r2SCAN+rVV10 gives EuIn2P2 (europium indium phosphide) in P63/mmc, no. 194 a bulk modulus of 61 GPa.
r2SCAN gives CaSnB12 in Fm-3m a bulk modulus of 156 GPa.
r2SCAN gives USi3 in Pm-3m a bulk modulus of 122 GPa.
r2SCAN gives the Co-Nb-In compound Co2NbIn in Fm-3m, no. 225 a bulk modulus of 182 GPa.
r2SCAN+rVV10 predicts that C16H18Cs2N4O12V2 in P-1, no. 2 has a bulk modulus of 19 GPa.
r2SCAN gives SrZr4(PO4)6 in R-3 a bulk modulus of 63 GPa.
r2SCAN gives Sc4C2TeSe in P-6m2 a bulk modulus of 115 GPa.
When PON (cristobalite-type, I-42d) is measured, the bulk modulus is 59.8 GPa (single crystal, 298 K, fourth-order Birch-Murnaghan fit to 55 GPa, single-crystal X-ray diffraction). r2SCAN predicts that cristobalite-type PON in I212121, no. 24 has a bulk modulus of 58 GPa.